{"formula": "amorphous SiO2 after drying, with 1.4 free OH/nm² and exposed, strained Si centers", "case": "O atom (bonded to C and Si) of intact adsorbed Si(nPr)(OMe)3, at a coverage of 0.69/nm²", "xc": "r²SCAN+rVV10", "remark": "one small patch, and a learned potential made the glass; the surface is metastable, as it has a lower form", "O-C bond distance [Å]": 1.42, "O-Si bond distance [Å]": 1.63, "z − z(top heavy atom of the adsorbate-free surface) [Å]": 1.5}
{"formula": "bare Mo(110)", "case": "O atom (bonded to C, and to 2 Mo of the surface) of intact adsorbed MeCHO, coverage 0.89 per nm²", "xc": "r²SCAN+rVV10", "O-C bond distance [Å]": 1.43, "minimum O–Mo bond distance to the substrate [Å]": 2.08, "longest O–Mo(surf) bond length [Å]": 2.19, "z − z(top heavy atom of the adsorbate-free surface) [Å]": 1.7}
{"formula": "clean Si(100)-p(2×2) with buckled dimers", "case": "O atom (bonded to C) of intact adsorbed CO, at a coverage of 0.85/nm²", "xc": "r²SCAN+rVV10", "O-C bond distance [Å]": 1.14, "z − z(top heavy atom of the adsorbate-free surface) [Å]": 2.0}
{"formula": "corundum (aluminum oxide)", "case": "O interstitial complexed with a substitutional C impurity at the Al site, q = -1, point group C1", "xc": "r2SCAN", "length of the shortest O–C bond at the defect center [Å]": 1.160, "total spin moment m_spin [μB]": 0}
{"formula": "hydroxylated monoclinic HfO2(001) surface (7.6 bridging OH/nm²)", "case": "O atom (in C5H7O2; bonded to C, and to Hf of the surface) of reacted acetylacetone (enol) (split into C5H7O2 (on Hf) and H (on O)), at a coverage of 0.95/nm²", "xc": "r²SCAN+rVV10", "remark": "other products may be lower", "O-C bond distance [Å]": 1.28, "r(O_ads–Hf_surf) [Å]": 2.11, "z − z(top heavy atom of the adsorbate-free surface) [Å]": 0.9}
{"formula": "4H-SiC", "sg": "P63mc", "case": "Al on Si's site next to interstitial O, 4H polytype, charge -1, Cs symmetry", "xc": "r2SCAN", "O-C bond distance at the defect site [Å]": 1.417, "total spin moment m_spin [μB]": 0}
{"formula": "β-Si3N4 (0001) with surface densities of 6.0 nm⁻² for NH2 and 6.0 nm⁻² for NH", "case": "O atom (in C5H13O2Si; bonded to C and Si; one of 2 alike) of the adsorbed product of the step N-H* + Si(nPr)(OMe)3 → N-Si(nPr)(OMe)2* + MeOH, at a coverage of 0.67/nm²", "xc": "r²SCAN+rVV10", "remark": "the product may have lower forms", "O-C bond distance [Å]": 1.42, "O-Si bond distance [Å]": 1.64, "z − z(top heavy atom of the adsorbate-free surface) [Å]": 2.5}